Computed values

LaY5Sb3As3 (Cm, no. 8) | PET-OMAD-S (machine-learned potential) | B0: 65 GPa
D03 Fe3Ga (Fm-3m, no. 225), Sn_Ga, dopant: Sn, 25% | HSE (remark: doubtful: the run may have ended in a false, metastable or unconverged electronic or spin state) | density of states N(E) averaged over approximately EF ± 0.4 eV: 0.411 states/eV per atom | spin polarisation near the Fermi level: -42.69 % | cell spin magnetic moment: 34.74 Bohr magnetons | max. atomic spin moment ms: 3.141 Bohr magnetons
CoNi4Pd (P4/mmm) | r²SCAN | mean atomic volume: 11 Å³ per atom
RaO (P63/mmc), (11-20) surface, 7.8 Å film | TASK | IP: 1.4 eV
TiNb, (110) slab, thickness ≈ 10 Å, Al substituted for the outermost Nb | HSE | density of states N(E) averaged over approximately EF ± 0.2 eV: 0.795 states/eV per atom
GaAl4N5(100) surface (I-4, no. 82), 3.5 Å thick film | rev-vdW-DF2 (remark: doubtful: it includes the strain energy of another functional's geometry) | surface energy: 3.7 J/m2
Ac2Cu2O5(110) surface (C2/m, no. 12), 7.8 Å thick film | GGA-PBEsol | IP: 3.5 eV
TiNb2Mo6 (P-1, no. 2) | r²SCAN | mean atomic volume: 16 Å³ per atom
Hg3Zn2Se5 (Cm, no. 8), neutral Va_Hg (site 2 of 3), supercell size: 30 atoms | r²SCAN+SOC | computed largest eigenvalue gap in the neighborhood of the Fermi level: 0.438 eV | computed E_gap (HOMO-LUMO): 0.000 eV
La2PtSi2 (C2/m, no. 12), neutral Va_Pt, supercell size: 30 atoms, reference: pure elements | HSE (remark: doubtful: it includes the strain energy of another functional's geometry) | formation energy: 3.2 eV
Ga6PSb5 (P3m1, no. 156), neutral Va_Ga (site 4 of 6), supercell size: 36 atoms | r²SCAN | mean outward displacement of first-shell atoms from the defect site: -0.329 Å | maximum atomic displacement in the host lattice: 0.340 Å
Sc3Hf2ZrN6(010) surface (C2/m, no. 12), 4.8 Å thick film | optB88-vdW (remark: doubtful: it includes the strain energy of another functional's geometry) | surface energy: 3.4 J/m2
GeSiCSn(010) surface (Pmm2, no. 25), 5.6 Å thick film | GGA-PBEsol | surface energy: 1.1 J/m2
BaLaAl2Ge2 (P-3m1) | PET-OMAD-S (machine-learned potential) | ΔEf: -0.6 eV per atom
Hf3ZrC2N2 (C2/m, no. 12) | TM (remark: doubtful: it includes the strain energy of another functional's geometry) | ΔEf: -1.5 eV per atom
Ir5Ge7 (I4mm, no. 107), Ru_Ir (5-fold site), 1 of 15 replaced | r²SCAN | a-axis length: 8.030 Å | unit-cell edge length c: 6.121 Å | ⟨d⟩ from the doped site to its 5 NNs: 2.408 Å | lattice volume change on a per-atom basis: -0.215 %
VRhNiZn (P4mm) | r²SCAN | density of states N(E) averaged over approximately EF ± 0.2 eV: 0.905 states/eV per atom | average vF: 3.003 10⁵ m/s
La2YLu3O9 (P3m1, no. 156), neutral Va_Y, supercell size: 60 atoms | r²SCAN | mean outward displacement of first-shell atoms from the defect site: 0.051 Å | maximum atomic displacement in the host lattice: 0.288 Å
Zr3Pd2In (P4/mmm), (110) surface, 6.6 Å film | r²SCAN | WF: 3.8 eV
MnRhTe, (110) slab, thickness ≈ 11 Å, indices referred to the ordered cell, Fe substituted for the outermost Mn | r²SCAN | net spin moment: 1.5 μB per atom
Sc3IrRh2Sn3(10-10) surface (P-62m, no. 189), 19.2 Å thick film | GGA-PBEsol | WF: 4.1 eV
CoPtCu2(110) surface (P4mm, no. 99), 3.8 Å thick film | GGA-PBEsol | computed band gap Eg: 0.0 eV
TiTaPtAl3 (Amm2, no. 38), Au_Pt, 1 of 6 replaced | GGA-PBEsol | density of states N(E) averaged over approximately EF ± 0.4 eV: 0.461 states/eV per atom
SrAuGa2Sn (Imm2) | r²SCAN | density of states N(E) averaged over approximately EF ± 0.2 eV: 0.300 states/eV per atom